First-principles data

We ran r2SCAN+D4 on a neutral vacancy on the Mg sublattice (V(Mg)) (site 1 of 2) in Cd₄Mg₂Se₇Zn (R3m, No. 160) (42-site supercell) (remark: doubtful: the moment doesn't fit the electron count, so bands are partly filled on this k-mesh) and found that its total magnetic moment per cell is 1.75 μ_B and its largest local magnetic moment (spin contribution) is 0.300 μ_B.
When a Cs₂I₆Ta(111) slab (Fm3̄m, No. 225) (6.6 Å thick) is calculated with LDA (remark: doubtful: it includes the strain energy of another functional's geometry), the γ_surf is 0.11 J/m².
We ran SOGGA on In substituting for Tl in Y3Tl (R-3m) (under +0.75% of biaxial strain in the (111) plane, 1 in 9) and found that its ΔE_sub is -0.26 eV.
When SbSe₄Ti (C2/m, No. 12) is calculated with rVV10, the E_f is -0.58 eV atom⁻¹.
When a La₂Pd₃Zn₆(101̄0) slab (P6̄2m, No. 189) (19.8 Å thick) is calculated with PBEsol, the γ_surf is 1.17 J/m².
When Ba₄O₃ (P4̄3m, No. 215) is calculated with AM05 (remark: doubtful: the gap is so narrow that the bands may be inverted), the direction-averaged hole mass m_h (harmonic mean) is 0.513 m₀.
When a neutral vacancy on the N sublattice (V(N)) (site 1 of 2) in As₅In₈N₃ (I4̄m2, No. 119) (32-site supercell) is calculated with r2SCAN-L, the electronic density of states near the Fermi level (within about 0.4 eV) is 0.267 states/eV per atom.
We ran HISS on Rb2BaO2 (C2/m) and found that its calculated maximum gap around the Fermi energy is 1.178 eV and its calculated E_gap (HOMO-LUMO) is 1.178 eV.
When N₃NbSr₂ (C2/c, No. 15) is calculated with HSE06, the closest atom–atom distance is 1.877 angstrom.
When the (100) surface plane of gersdorffite-Pca21 (AsNiS) (11.2 Å thick) is calculated with LDA, the electronic density of states near the Fermi level (within about 0.2 eV) is 0.495 states/eV per atom.
When an As dopant on a Se site (As(Se)) in Ca₂SeTe (P4/mmm, No. 123) (doped with 25% arsenic) is calculated with HSE06 (remark: doubtful: differences from other cells or methods may come from unequal k-meshes, smearings or other settings), the largest local magnetic moment (spin contribution) is 0.327 μ_B.
We ran PBEsol on As₄BCs₆Ga (C2, No. 5) and found that its calculated bandgap energy is 1.36 eV.
When a Pb dopant on a Sr site (Pb(Sr)) in rock-salt OSr (substitution level 1/16) is calculated with MACE-MPA-0 (machine-learned potential), the ΔE_sub is 3.26 eV.
When a Be dopant on a Sn site (Be(Sn)) in IrSn₂ (Fm3̄m, No. 225) (doped with 6.25% beryllium) is calculated with r2SCAN, the lattice parameter a is 6.323 angstrom, the mean distance between the dopant and its 4 nearest neighbours is 2.714 angstrom and the relative change in volume per atom is -2.006 %.
We ran mBJ on an Ir dopant on a Si site (Ir(Si)) in cubic perovskite O₃SiSr (doped with 25% iridium) and found that its total magnetic moment per cell is 1 μ_B and its largest local magnetic moment (spin contribution) is 0.582 μ_B.
When a MnPt₃Sb₈(0001) slab (R3̄, No. 148) (7.4 Å thick) is calculated with PBEsol (remark: not the ground state), the magnetic moment per atom is 0.17 Bohr magnetons per atom.
When Mg2NiGa8 (Cmmm) is calculated with HSE06, the electronic density of states near the Fermi level (within about 0.4 eV) is 0.305 states/eV per atom.
When AgCaSr (I4mm, No. 107) is calculated with r2SCAN, the lattice parameter a is 3.845 angstrom and the lattice parameter c is 13.83 angstrom.
We ran LDA on a CsNaTe(100) slab (P4/nmm, No. 129) (13.1 Å thick) and found that its electron affinity (EA) is 2.40 eV.
We ran LDA on MoN₂Zr (Pnma, No. 62) (remark: doubtful: it includes the strain energy of another functional's geometry) and found that its E_f is -1.75 eV atom⁻¹.
We ran PET-MAD-S 1.6 (machine-learned potential) on a neutral Al vacancy (next to 1 Al, 2 As and 4 Sb) in Al2AsSb (Cm) (32-atom cell, from the pure elements) and found that its defect formation enthalpy ΔH_f is 0.40 eV.
We ran r2SCAN on an Al₂Co₃Cu₂(112̄0) slab (R3m, No. 160) (5.2 Å thick) and found that its magnetic moment per atom is 0.79 Bohr magnetons per atom.
When Co2Pt (I41/amd) is calculated with N12, the magnetic moment per atom is 1.24 Bohr magnetons per atom.
We ran PBEsol on a Ba₂MgSr(110) slab (P4/mmm, No. 123) (18.3 Å thick) and found that its γ_surf is 0.41 J/m².
When BNbV (I4/mmm, No. 139) is calculated with r2SCAN, the lattice parameter a is 3.319 angstrom, the lattice parameter c is 13.12 angstrom, the mass density is 7.108 g/cm^3, the average distance from each atom to its closest neighbor is 2.386 angstrom and the closest atom–atom distance is 2.347 angstrom.
We ran r2SCAN+SOC on neutral interstitial Mg (Mgᵢ) in Au₄Ba₂Ge₃Mg (P4̄m2, No. 115) (relative to the pure elements, supercell of 30 atoms) (remark: doubtful: it includes the strain energy of another functional's geometry) and found that its defect formation enthalpy ΔH_f is 0.95 eV.
We ran HISS on MoNb₂Si₂ (P4/mbm, No. 127) and found that its electronic density of states near the Fermi level (within about 0.4 eV) is 0.427 states/eV per atom.
We ran BEEF-vdW on a neutral Pd-on-Mg antisite defect (Pd(Mg)) in MgPd₄Sb (C2/m, No. 12) (relative to the pure elements, supercell of 36 atoms) (remark: doubtful: it includes the strain energy of another functional's geometry) and found that its defect formation enthalpy ΔH_f is 1.02 eV.
When a thin (100)-oriented layer of AlNiRhY₂ (~8 Å thick, indexed on the ordered crystal's axes, outermost Al replaced by Zn) is calculated with r2SCAN, the electronic density of states near the Fermi level (within about 0.2 eV) is 0.714 states/eV per atom.
We ran r2SCAN on an Ag dopant on a Rh site (Ag(Rh)) in GaRhZn₂ (P4/mmm, No. 123) (substitution level 1/8) and found that its lattice parameter a is 3.798 angstrom, its lattice parameter c is 3.884 angstrom, its mean distance between the dopant and its 12 nearest neighbours is 2.816 angstrom and its relative change in volume per atom is 2.055 %.
When an AlO₃V(100) slab (P2₁/m, No. 11) (9.8 Å thick) is calculated with HSE06 (remark: not the ground state), the E_vac − E_VBM is 6.12 eV.
When the (110) surface of MnAu8Cu2 (C2/m) (7.7 Å film) is calculated with AM05 (remark: doubtful: it includes the strain energy of another functional's geometry), the γ_surf is 1.68 J/m².